Simulation summary

formula & system & functional & remark & result \\
\hline
amorphous In-Ga mixed oxide with a molar In-to-Ga ratio of 1:5 & Ga atom (bonded to 5 O; 3.72 Å from the defect) at an O vacancy holding two H (charge +2; as one H on metal and a hydroxyl; the missing O was bonded to 3 Ga; nearest metals Ga at 1.9 Å, Ga at 2.2 Å, Ga at 2.3 Å, In at 3.5 Å and Ga at 3.7 Å) & r²SCAN & such values missed their lab check; a learned potential made the glass & quadrupole coupling C_Q of ⁷¹Ga 13.2 MHz; field-gradient asymmetry η 0.75 \\
amorphous In-Ga mixed oxide with a molar In-to-Ga ratio of 1:1 & Ga atom (with a share of the trapped electrons; neighbours O at 1.90, 1.90, 2.02 and 2.18 Å; nearest metal In at 2.65 Å; 1.71 Å from the defect) at an O vacancy with one H 3.3 Å away (charge -1; as H on metal; the missing O was bonded to 1 In and 2 Ga; the metals nearest to the vacant site are In at 1.5 Å, Ga at 1.7 Å, Ga at 2.7 Å, Ga at 3.5 Å and In at 3.7 Å) & LAK on r2SCAN geometries & such values missed their lab check; a learned potential made the glass; metals trap two of the electrons, and in HSE06 such forms are almost never as stable as charge +1 & quadrupole coupling C_Q of ⁷¹Ga 12.5 MHz; field-gradient asymmetry η 0.52 \\
In-Ga-Zn oxide (amorphous, 1:4:1 metal atomic ratio) & Ga atom (neighbours O at 1.81, 1.82, 1.86 and 1.89 Å; nearest metal Zn at 2.92 Å; 2.44 Å from the defect) at interstitial H (charge +1; as a hydroxyl; nearest metals Ga at 2.4 Å, In at 2.7 Å, Ga at 3.0 Å, Zn at 3.1 Å and Ga at 3.4 Å) & HSE06 on r2SCAN geometries & such values missed their lab check; a learned potential made the glass & quadrupole coupling C_Q of ⁷¹Ga 15.4 MHz; field-gradient asymmetry η 0.83 \\
amorphous In-Ga mixed oxide with a molar In-to-Ga ratio of 2:1 & Ga atom (bonded to 6 O at 1.93 to 2.30 Å), non-defective cell, melt-quench realization 8 & r²SCAN & such values missed their lab check; a learned potential made the glass & quadrupole coupling C_Q of ⁷¹Ga 20.8 MHz; field-gradient asymmetry η 0.40 \\
amorphous Ga-Zn oxide (Ga:Zn = 2:1) & Ga atom (with a share of the trapped electrons; neighbours O at 1.90, 1.92 and 1.97 Å; nearest metal Ga at 2.52 Å; 4.04 Å from the defect) at interstitial H (charge -1; as a hydroxyl; nearest metals Zn at 2.3 Å, Ga at 2.5 Å, Ga at 3.1 Å, Zn at 3.4 Å and Ga at 3.4 Å) & HSE06 on r2SCAN geometries & such values missed their lab check; a learned potential made the glass; metals trap two of the electrons; the sign means little, as η is near 1 & quadrupole coupling C_Q of ⁷¹Ga 32.7 MHz; field-gradient asymmetry η 0.93 \\
amorphous In-Ga mixed oxide with a molar In-to-Ga ratio of 1:2 & Ga atom (bonded to 4 O; 3.23 Å from the defect) at interstitial H (charge -1; as a hydroxyl; nearest metals Ga at 2.4 Å, Ga at 2.5 Å, Ga at 2.5 Å, In at 2.9 Å and Ga at 3.2 Å) & HSE06 on r2SCAN geometries & such values missed their lab check; a learned potential made the glass; metals trap two of the electrons, and in HSE06 such forms are almost never as stable as charge +1 & quadrupole coupling C_Q of ⁷¹Ga -15.1 MHz \\
amorphous Ga-Zn mixed oxide with a molar Ga-to-Zn ratio of 5:1 & Ga atom (neighbours O at 1.83, 1.87 and 1.89 Å; H at 1.56 Å; nearest metal Ga at 3.01 Å; 1.56 Å from the defect) at an O vacancy with one H 3.9 Å away (charge +1; as H on metal; the missing O was bonded to 3 Ga; the metals nearest to the vacant site are Ga at 1.8 Å, Ga at 2.1 Å, Ga at 2.4 Å, Ga at 2.9 Å and Ga at 3.2 Å) & LAK on r2SCAN geometries & such values missed their lab check; a learned potential made the glass; the sign means little, as η is near 1 & quadrupole coupling C_Q of ⁷¹Ga -22.7 MHz; field-gradient asymmetry η 0.94 \\
amorphous Ga-Zn mixed oxide with a molar Ga-to-Zn ratio of 1:1 & Ga atom (with a share of the trapped electrons; neighbours O at 1.89, 1.89 and 1.95 Å; nearest metal Ga at 2.64 Å; 1.67 Å from the defect) at an O vacancy (charge 0; the missing O was bonded to 3 Ga; nearest metals Ga at 1.6 Å, Ga at 1.7 Å, Ga at 2.4 Å, Zn at 3.0 Å and Zn at 3.4 Å) & LAK on r2SCAN geometries & such values missed their lab check; a learned potential made the glass & quadrupole coupling C_Q of ⁷¹Ga -17.6 MHz; field-gradient asymmetry η 0.53 \\
amorphous Ga-Zn mixed oxide with a molar Ga-to-Zn ratio of 1:2 & Ga atom (bonded to 4 O at 1.83 to 1.89 Å) (the higher in coupling of 2 such), non-defective cell, melt-quench realization 5 & HSE06 on r2SCAN geometries & such values missed their lab check; a learned potential made the glass & quadrupole coupling C_Q of ⁷¹Ga 14.8 MHz \\
In-Ga-Zn oxide (amorphous, 1:2:1 metal atomic ratio) & Ga atom (bonded to 5 O; 2.92 Å from the defect) at an O vacancy with one H 2.3 Å away (charge -1; as H on metal; the missing O was bonded to 1 In, 2 Ga and 1 Zn; the metals nearest to the vacant site are Ga at 1.6 Å, In at 1.7 Å, Ga at 2.5 Å, Zn at 2.6 Å and In at 3.7 Å) & LAK on r2SCAN geometries & such values missed their lab check; a learned potential made the glass; metals trap two of the electrons, and in HSE06 such forms are almost never as stable as charge +1 & quadrupole coupling C_Q of ⁷¹Ga 11.2 MHz \\
In-Ga-Zn oxide (amorphous, 2:1:3 metal atomic ratio) & Ga atom (bonded to 5 O; 3.69 Å from the defect) at interstitial H (charge -1; as H on metal; nearest metals Ga at 1.6 Å, In at 2.1 Å, In at 2.9 Å, Zn at 3.4 Å and Ga at 3.7 Å) & r²SCAN & such values missed their lab check; a learned potential made the glass; usually not the lowest form at this charge; includes a lasting rearrangement of the glass & quadrupole coupling C_Q of ⁷¹Ga 12.6 MHz; field-gradient asymmetry η 0.21 \\
amorphous Ga-Zn mixed oxide with a molar Ga-to-Zn ratio of 1:5 & Ga atom (bonded to 4 O at 1.80 to 1.92 Å), non-defective cell, melt-quench realization 3 & HSE06 on r2SCAN geometries & such values missed their lab check; a learned potential made the glass & quadrupole coupling C_Q of ⁷¹Ga 13.1 MHz \\
In-Ga-Zn oxide (amorphous, 3:2:1 metal atomic ratio) & Ga atom (bonded to 4 O; 3.22 Å from the defect) at interstitial H (charge -1; as a hydroxyl; nearest metals Zn at 2.4 Å, Zn at 2.6 Å, Ga at 2.7 Å, In at 2.7 Å and In at 3.0 Å) & HSE06 on r2SCAN geometries & such values missed their lab check; a learned potential made the glass; metals trap two of the electrons, and in HSE06 such forms are almost never as stable as charge +1; includes a lasting rearrangement of the glass & quadrupole coupling C_Q of ⁷¹Ga 7.3 MHz \\
amorphous In-Ga-Zn oxide (In:Ga:Zn = 1:1:2) & Ga atom (bonded to 4 O; 3.21 Å from the defect) at an O vacancy (charge +2; the missing O was bonded to 2 In and 1 Ga; nearest metals In at 2.3 Å, In at 2.3 Å, Ga at 3.2 Å, Ga at 3.3 Å and Ga at 3.3 Å) & HSE06 on r2SCAN geometries & such values missed their lab check; a learned potential made the glass; includes a lasting rearrangement of the glass & quadrupole coupling C_Q of ⁷¹Ga -18.0 MHz \\
amorphous-phase Ga$_2$O$_3$ & Ga atom (bonded to 5 O; 3.25 Å from the defect) at interstitial H (charge +1; as a hydroxyl; nearest metals Ga at 2.5 Å, Ga at 2.5 Å, Ga at 2.8 Å, Ga at 2.9 Å and Ga at 3.2 Å) & r²SCAN & such values missed their lab check; a learned potential made the glass; includes a lasting rearrangement of the glass & quadrupole coupling C_Q of ⁷¹Ga -9.3 MHz; field-gradient asymmetry η 0.54 \\
amorphous InGaZnO$_4$ with a low mass density of 5.24 g cm⁻³ & Ga atom (bonded to 4 O; 3.60 Å from the defect) at an O vacancy with one H 2.5 Å away (charge -1; as H on metal; the missing O was bonded to 1 In and 2 Zn; the metals nearest to the vacant site are Zn at 1.2 Å, In at 1.9 Å, Zn at 2.8 Å, Ga at 3.1 Å and Ga at 3.4 Å) & LAK on r2SCAN geometries & such values missed their lab check; a learned potential made the glass; metals trap two of the electrons, and in HSE06 such forms are almost never as stable as charge +1 & quadrupole coupling C_Q of ⁷¹Ga 15.8 MHz \\
amorphous In-Ga-Zn oxide (In:Ga:Zn = 1:1:4) & Ga atom (bonded to 4 O; 3.44 Å from the defect) at interstitial H (charge -1; as H on metal; nearest metals In at 1.8 Å, In at 2.1 Å, Zn at 2.2 Å, Zn at 2.4 Å and Zn at 3.2 Å) & HSE06 on r2SCAN geometries & such values missed their lab check; a learned potential made the glass; usually not the lowest form at this charge & quadrupole coupling C_Q of ⁷¹Ga -14.3 MHz \\
amorphous In-Ga-Zn oxide (In:Ga:Zn = 1:3:6) & Ga atom (bonded to 4 O; 3.47 Å from the defect) at an O vacancy (charge 0; the missing O was bonded to 2 Ga and 2 Zn; nearest metals Ga at 1.5 Å, Zn at 1.6 Å, Zn at 2.3 Å, Ga at 2.7 Å and Ga at 3.5 Å) & r²SCAN & such values missed their lab check; a learned potential made the glass & quadrupole coupling C_Q of ⁷¹Ga -20.4 MHz; field-gradient asymmetry η 0.62 \\
amorphous In-Ga mixed oxide with a molar In-to-Ga ratio of 3:1 & Ga atom (bonded to 5 O; to 4 O without the defect; 3.59 Å from the defect) at an O vacancy with one H 3.7 Å away (charge -1; as H on metal; the missing O was bonded to 2 In and 1 Ga; the metals nearest to the vacant site are In at 2.0 Å, In at 2.0 Å, In at 3.4 Å, In at 3.4 Å and In at 3.5 Å) & LAK on r2SCAN geometries & such values missed their lab check; a learned potential made the glass; metals trap two of the electrons, and in HSE06 such forms are almost never as stable as charge +1 & quadrupole coupling C_Q of ⁷¹Ga -5.5 MHz \\
In-Ga-Zn oxide (amorphous, 10:1:1 metal atomic ratio) & Ga atom (bonded to 4 O at 1.85 to 1.91 Å), non-defective cell, melt-quench realization 6 & HSE06 on r2SCAN geometries & such values missed their lab check; a learned potential made the glass & quadrupole coupling C_Q of ⁷¹Ga 18.7 MHz \\